1. MoSSe, As dopant on a S site in a sheet, 25% As: PW91 (remark: doubtful) total magnetization of the cell 0.386 Bohr magnetons, largest on-site spin moment 0.067 Bohr magnetons
2. rhombohedral perovskite KNbO3, W dopant on a Nb site, 25% W: PBE (remark: doubtful) total magnetization of the cell 0.250 Bohr magnetons, largest on-site spin moment 0.038 Bohr magnetons
3. Mg2CdZnO4 [P3m1], neutral Cd vacancy, 32-atom cell: PBE (remark: doubtful: the moment doesn't fit the electron count, so bands are partly filled on this k-mesh) total magnetization of the cell 1.833 Bohr magnetons, largest on-site spin moment 0.383 Bohr magnetons
4. Ge5SiN8 [I-4, No. 82], Ga dopant on a Ge site (site 2 of 2), 1 in 10: LDA total magnetization of the cell 1 Bohr magnetons, largest on-site spin moment 0.085 Bohr magnetons
5. Hf3ZrO8 [P-4m2], neutral Hf vacancy (site 1 of 2), 48-atom cell: PBE total magnetization of the cell 4.001 Bohr magnetons, largest on-site spin moment 0.545 Bohr magnetons
6. In5GaP5Sb [P3m1], Se substituting for P (site 3 of 5), 20% Se: PBE (remark: doubtful) total magnetization of the cell 0.101 Bohr magnetons, largest on-site spin moment 0.030 Bohr magnetons
7. InGaTe2, neutral In vacancy (site 2 of 2) in a sheet, 36-atom cell: PBEsol total magnetization of the cell 1 Bohr magnetons, largest on-site spin moment 0.143 Bohr magnetons
8. AgCrS2 [R3m, No. 160], neutral Ag antisite on the S site (6-fold site), 28-atom cell: PBEsol (remark: doubtful: the moment doesn't fit the electron count, so bands are partly filled on this k-mesh) total magnetization of the cell 20.66 Bohr magnetons, largest on-site spin moment 2.613 Bohr magnetons
9. KAlSiO4 [P31c], Ga substituting for Si, 1 in 6: r²SCAN total magnetization of the cell 1.002 Bohr magnetons, largest on-site spin moment 0.183 Bohr magnetons
10. SnSi2O6 [C2, No. 5], vanadium dopant on a Sn site, 1 in 4: r²SCAN total magnetization of the cell 1 Bohr magnetons, largest on-site spin moment 0.733 Bohr magnetons
11. LaGd3O6 [Pm], neutral Gd vacancy (site 2 of 3), 30-atom cell: PBE total magnetization of the cell 55 Bohr magnetons, largest on-site spin moment 6.757 Bohr magnetons
12. Sn3GeO8 [Cmmm, No. 65], neutral Sn vacancy (site 2 of 2), 24-atom cell: rev-vdW-DF2 total magnetization of the cell 3.987 Bohr magnetons, largest on-site spin moment 0.468 Bohr magnetons
13. α-cristobalite-like CO2, B dopant on a C site, 25% B: PBEsol total magnetization of the cell 0.940 Bohr magnetons, largest on-site spin moment 0.092 Bohr magnetons
14. ScIn2GaO6 [R3], Sr substituting for Sc, 1 in 4: revTPSS total magnetization of the cell 1 Bohr magnetons, largest on-site spin moment 0.083 Bohr magnetons
15. GeSiO4 [P-42_1m, No. 113], neutral Si vacancy, 24-atom cell: PBE (remark: doubtful: the moment doesn't fit the electron count, so bands are partly filled on this k-mesh) total magnetization of the cell 3.656 Bohr magnetons, largest on-site spin moment 0.486 Bohr magnetons
16. InGaAl2O6 [R3, No. 146], Pb dopant on a Ga site, 1 in 4: PBE total magnetization of the cell 0.924 Bohr magnetons, largest on-site spin moment 0.220 Bohr magnetons